Simulation summary

According to transition-state theory on ωB97M-V//r²SCAN+rVV10, trimethylindium adsorbed on a full inhibitor layer of aniline (bound by aniline + OH* → C6H6N* + H2O; 4.5 per nm²), less one molecule per cell, on non-crystalline Al2O3 with 7.2 surface OH groups per square nanometer (1.11 nm² cell) (remark: not checked against measurements; one patch of a glass that a learned potential made; the slab has a lower form; with estimated vibrations) has an Arrhenius activation energy for molecular desorption (250 °C) of 1.20 eV, a log10[k_des,mol (s⁻¹)] at 150 °C of 6.2, a log10[k_des,mol (s⁻¹)] at 250 °C of 8.9 and a log10[k_des,mol (s⁻¹)] at 350 °C of 10.8.

According to transition-state theory on optB88-vdW//r²SCAN+rVV10, the reaction O-[C10H23Si]* + Ru(EtCp)2 → O-Ru(EtCp)* + [C10H23Si]EtCp (Ru(EtCp)2 = bis(ethylcyclopentadienyl)ruthenium) at a full inhibitor layer of (dimethylamino)dimethyl(octyl)silane (bound by SiMe2(nOct)(NMe2) + H* → SiC10H23* + C2H7N; 2.8 per nm²) on amorphous SiO2 with 4.1 OH per nm² (1.45 nm² cell, gas at 10 Pa) (remark: not checked against measurements; a structure isn't fully relaxed; from a constrained structure, not a true saddle; one patch of a glass that a learned potential made; the final products' energy is unknown; the slab has a lower form; with estimated vibrations) has a log10 of the net rate per site in s⁻¹ at 150 °C, for this reaction in the absence of competing ones of -55.9, a log10 of the net rate per site in s⁻¹ at 250 °C, for this reaction in the absence of competing ones of -44.5 and a log10 of the net rate per site in s⁻¹ at 350 °C, for this reaction in the absence of competing ones of -37.8.

According to transition-state theory on ωB97M-V//r²SCAN+rVV10, the reaction [C8H17O3P]* + HfCl4 → Cl* + [C8H17O3P]HfCl3* at a full inhibitor layer of octylphosphonic acid (bound by OctPO3H2 + OH* → PC8H17O3* + H* + H2O; 5.0 per nm²) on non-crystalline HfO2 with 6.7 surface OH groups per square nanometer (1.19 nm² cell, gas at 10 Pa) (remark: not checked against measurements; one patch of a glass that a learned potential made; the reference layer relaxed to a lower form; the top may be a constrained point on the way into the layer; with estimated vibrations) has a kB T² d ln k/dT for the reaction from the adsorbed state at 250 °C of 1.22 eV, a log k (base 10, k in s⁻¹) for the surface reaction from the adsorbed state at 250 °C of -0.4, a log10 of the backward rate constant (s⁻¹) at 250 °C of 5.3 and a log10 of the site-normalised forward rate (s⁻¹) at 250 °C, reverse step neglected of -9.9.

At the transition-state theory on r²SCAN+rVV10 level, (ethylcyclopentadienyl)(pyrrolyl)ruthenium adsorbed on bare TiN(100) (1.16 nm² cell) (remark: not checked against measurements; a lower, reacted state exists) shows an Arrhenius activation energy for molecular desorption (250 °C) of 1.56 eV, a log10 of the desorption prefactor of the molecularly adsorbed species in s⁻¹ at 250 °C of 18.3, a log10[k_des,mol (s⁻¹)] at 150 °C of -0.3, a log10[k_des,mol (s⁻¹)] at 250 °C of 3.2, a log10[k_des,mol (s⁻¹)] at 350 °C of 5.6 and a log10[k_des,mol (s⁻¹)] at 450 °C of 7.3.

According to rev-vdW-DF2//r²SCAN+rVV10, the reaction HfCp2Cl2 → Hf(C5H5)2Cl* + Cl* (HfCp2Cl2 = dichlorobis(cyclopentadienyl)hafnium) at a full inhibitor layer of aniline (bound by aniline → C6H6N* + ½ H2; 2.7 per nm²) on clean W(110) (1.48 nm² cell) (remark: not checked against measurements) has an E(adsorbed products) − E(separated reactants) of -0.68 eV.

At the r²SCAN+rVV10 level, (1,3-cyclohexadiene)(p-cymene)ruthenium adsorbed on clean Co(0001) (1.47 nm² cell) (remark: a lower, reacted state exists) shows a shortest C–Co distance between the molecule and the surface (C in the molecule, Co in the surface) of 2.21 Å, a maximum relative elongation of the molecule's C–H bonds on adsorption of 6 % and a net Bader charge of the adsorbed molecule of -0.12 e.

At the rev-vdW-DF2//r²SCAN+rVV10 level, the reaction Ru(C6H6)(chd·H)* + H2 → Ru(chd·H)(H2)* + C6H6 (with the co-reactant's H-H bond parted) on Si(100)-(2×1), with one H on each dimer atom, carrying the product of Si-H* + Ru(C6H6)(chd) → Si-Ru(C6H6)(chd·H)* (1.18 nm² cell) (remark: not checked against measurements; a higher saddle may lie on the way; a lower path may exist) shows an ETS − EIS, with the adsorbed state as initial state (IS) of 0.96 eV and an ETS relative to the separated reactants of 0.88 eV.

According to optB88-vdW//r²SCAN+rVV10, the reaction [C6H6N]* + Si(NCO)4 → NCO* + [C6H6N]Si(NCO)3 at a full inhibitor layer of aniline (bound by aniline → C6H6N* + ½ H2; 5.4 per nm²) on clean Cu(111) (1.48 nm² cell) (remark: not checked against measurements; a higher saddle may lie on the way; a surface atom is drawn up, over an unknown barrier; an unconfirmed saddle) has an ETS relative to the separated reactants of 1.26 eV and an ETS − EIS, with the adsorbed state as initial state (IS) of 1.84 eV.

According to transition-state theory on r²SCAN+rVV10, the reaction Ru(tmm)(CO)3 → Ru(tmm)(CO)2* + CO* (Ru(tmm)(CO)3 = tricarbonyl(trimethylenemethane)ruthenium) at a full inhibitor layer of benzoic acid (bound by PhCOOH → C7H5O2* + ½ H2; 1.9 per nm²), less one molecule per cell, on clean Ru(0001) (1.57 nm² cell, gas at 10 Pa) (remark: not checked against measurements; from a constrained structure, not a true saddle; with estimated vibrations) has a kB T² d ln k/dT for the reaction from the adsorbed state at 250 °C of 0.25 eV, a log10 of the pre-exponential factor for the reaction from the adsorbed state in s⁻¹ at 250 °C of 13.1, a log k (base 10, k in s⁻¹) for the surface reaction from the adsorbed state at 250 °C of 10.7, a log10 of the backward rate constant (s⁻¹) at 250 °C of 9.7 and a log10 of the site-normalised forward rate (s⁻¹) at 250 °C, reverse step neglected of 4.2.

According to r²SCAN+rVV10, the reaction N-H* + Ru(EtCp)2 → N-Ru(EtCp)* + EtCpH (Ru(EtCp)2 = bis(ethylcyclopentadienyl)ruthenium) at a full inhibitor layer of pinacolborane (bound by HBpin + H* → BC6H12O2* + H2; 1.7 per nm²), less one molecule per cell, on amorphous Si3N4 with 4.3 NH2 and 4.3 NH per nm² (1.16 nm² cell) (remark: one patch of a glass that a learned potential made; the slab has a lower form) has a H–C distance of the forming or breaking bond in the activated complex of 1.28 Å, a Ru–N distance of the forming or breaking bond in the activated complex of 2.14 Å, a N–H distance of the forming or breaking bond in the activated complex of 1.41 Å, a shortest of the 5 reacting Ru–C distances at the transition state of 2.17 Å and a largest of 5 reacting Ru–C interatomic distances at the saddle point of 2.95 Å.

According to HSE06-D3(BJ)//r²SCAN+rVV10, the reaction [C2H3O2]* + MoCl5 → Cl* + [C2H3O2]MoCl4* at a full inhibitor layer of acetic acid (bound by AcOH + OH* → C2H3O2* + H2O; 5.7 per nm²) on native cobalt oxide, modelled as wurtzite CoO(0001) with 5.7 bridging OH/nm² (1.40 nm² cell) (remark: not checked against measurements; from a constrained structure, not a true saddle; its electronic state is in doubt; the top may be a constrained point on the way into the layer) has an ETS relative to the separated reactants of 0.85 eV.

According to transition-state theory on HSE06-D3(BJ)//r²SCAN+rVV10, the reaction Mo(C6H6)* + H2 → Mo(H2)* + C6H6 (with the co-reactant's H-H bond parted) on AlN(0001), with NH2 on three in four of the top Al atoms and NH3 on the rest, carrying the product of Mo(C6H6)2 → Mo(C6H6)* + C6H6 (1.00 nm² cell, gas at 10 Pa) (remark: not checked against measurements; a lower path may exist; from a constrained structure, not a true saddle; its electronic state is in doubt; the polar slab has an unscreened field; the precursor's own reaction is doubtful; with estimated vibrations) has a kB T² d ln k/dT for the reaction from the adsorbed state at 250 °C of 0.99 eV, a log k (base 10, k in s⁻¹) for the surface reaction from the adsorbed state at 250 °C of 0.4 and a log10 γ (γ = reaction probability per collision) at 250 °C of -11.3.

According to r²SCAN+rVV10, the reaction Ru(EtCp)* + H2 → RuH(EtCp)* + H* (with that H on an atom that held the fragment) on amorphous WO3 with 4.1 OH per nm² (a model of tungsten's native oxide), carrying the product of O-H* + Ru(EtCp)(NC4H4) → O-Ru(EtCp)* + pyrrole (1.46 nm² cell) (remark: not checked against measurements; includes a rearrangement of the surface; one patch of a glass that a learned potential made; the reference surface relaxed to a lower form) has an ETS − EIS, with the adsorbed state as initial state (IS) of 1.37 eV.

At the optB88-vdW//r²SCAN+rVV10 level, the reaction Ru(dmpd)* + H2 → RuH* + Hdmpd on Cu2O(100) with 5.6 bridging OH per nm² (a model of copper's native oxide), carrying the product of O-H* + Ru(dmpd)2 → O-Ru(dmpd)* + Hdmpd (1.43 nm² cell) (remark: not checked against measurements; a bond of the adsorbed molecule is much longer than in the gas; a spin crossing wasn't calculated; the precursor's own reaction is doubtful; the reference surface relaxed to a lower form) shows an ETS − EIS, with the adsorbed state as initial state (IS) of 0.15 eV.

According to r²SCAN+rVV10, the reaction O-H* + Ru(EtCp)2 → O-Ru(EtCp)* + EtCpH (Ru(EtCp)2 = bis(ethylcyclopentadienyl)ruthenium) at a full inhibitor layer of acetylacetone (enol) (bound by Hacac + OH* → C5H7O2* + H2O; 2.5 per nm²) on disordered RuO2 layer on Ru(0001), with 3.8 OH per nm² (a model of ruthenium's native oxide) (1.57 nm² cell) (remark: one patch of a glass that a learned potential made) has a H–C distance of the forming or breaking bond in the activated complex of 1.31 Å, a Ru–O distance of the forming or breaking bond in the activated complex of 2.07 Å, an O–H distance of the forming or breaking bond in the activated complex of 1.26 Å, a shortest of the 5 reacting Ru–C distances at the transition state of 2.20 Å and a largest of 5 reacting Ru–C interatomic distances at the saddle point of 3.06 Å.

According to optB88-vdW//r²SCAN+rVV10, the reaction AlCl3 → AlCl2* + Cl* at a full inhibitor layer of butanethiol (bound by BuSH → C4H9S* + ½ H2; 5.9 per nm²) on bare Mo(110) (1.54 nm² cell) (remark: not checked against measurements; from a constrained structure, not a true saddle; the inhibitors move aside, over an unknown barrier; the top may be a constrained point on the way into the layer) has an ETS relative to the separated reactants of 2.27 eV and a transition-state destabilization by the inhibitor (positive if raised), inhibited minus uninhibited surface at their respective best sites of 4.68 eV.

At the rev-vdW-DF2//r²SCAN+rVV10 level, the reaction HfCp(NMe2)3 → Hf(NMe2)3* + C5H5* (with further changes of bonds; HfCp(NMe2)3 = (cyclopentadienyl)tris(dimethylamido)hafnium) on pristine NiSi(010) in the Pnma setting, where b is the smallest lattice parameter (1.13 nm² cell) (remark: r2SCAN+rVV10 missed its lab check on barriers; a lower path may exist; crowded by its periodic images; other bonds change too; the slab has a lower form) shows an ETS − EIS, with the adsorbed state as initial state (IS) of 1.38 eV and an ETS relative to the separated reactants of -0.45 eV.

At the r²SCAN+rVV10 level, the reaction MoO2Cl2 → MoO2Cl* + Cl* at a full inhibitor layer of pyridine (bound by pyridine → C5H4N* + ½ H2; 5.2 per nm²) on pristine cubic TaN(100), distorted (1.54 nm² cell) (remark: the ideal slab's distortion is peculiar to this cell; the reference layer relaxed to a lower form) shows a Bader charge on the reacting Ta atom in the transition state of 2.12 e, a Bader charge on the reacting Mo atom in the transition state of 2.18 e and a Bader charge on the reacting Cl atom in the transition state of -0.66 e.

At the rev-vdW-DF2//r²SCAN+rVV10 level, the reaction Ru(EtCp)2 → C14H17Ru* + H* (by C-H scission; Ru(EtCp)2 = bis(ethylcyclopentadienyl)ruthenium) at a full inhibitor layer of pyridine (bound by pyridine → C5H4N* + H*; 2.0 per nm²), less one molecule per cell, on Mo native oxide, modeled as a-MoO3 with 4.1 OH/nm² (1.46 nm² cell) (remark: not checked against measurements; one patch of a glass that a learned potential made) shows an E(adsorbed products) − E(separated reactants) of 0.74 eV.

At the transition-state theory on r²SCAN+rVV10 level, the reaction Ge-H* + aniline → Ge-NHPh* + H2 on Ge(100)-(2×1), with one H on each dimer atom (1.28 nm² cell, gas at 10 Pa) (remark: this method missed its lab check on sticking probabilities; a lower path may exist; with estimated vibrations) shows a kB T² d ln k/dT for the reaction from the adsorbed state at 250 °C of 1.94 eV, a log10 of the pre-exponential factor for the reaction from the adsorbed state in s⁻¹ at 250 °C of 11.4, a log k (base 10, k in s⁻¹) for the surface reaction from the adsorbed state at 250 °C of -7.3, a log10 of the backward rate constant (s⁻¹) at 250 °C of -2.9 and a log10 γ (γ = reaction probability per collision) at 250 °C of -20.7.

According to transition-state theory on ωB97M-V//r²SCAN+rVV10, the reaction O-H* + HfCl4 → O-HfCl3* + HCl at a full inhibitor layer of (dimethylamino)trimethylsilane (bound by SiMe3(NMe2) + H* → SiC3H9* + C2H7N; 2.8 per nm²), less one molecule per cell, on hydroxyl-covered wurtzite ZnO(0001) (bridging OH coverage 5.6 nm⁻²) (1.44 nm² cell, gas at 10 Pa) (remark: not checked against measurements; from a constrained structure, not a true saddle; the polar slab has an unscreened field; the products lie above the transition state; with estimated vibrations) has a kB T² d ln k/dT for the reaction from the adsorbed state at 250 °C of 1.05 eV, a log k (base 10, k in s⁻¹) for the surface reaction from the adsorbed state at 250 °C of 3.0 and a log10 γ (γ = reaction probability per collision) at 250 °C of 0.0.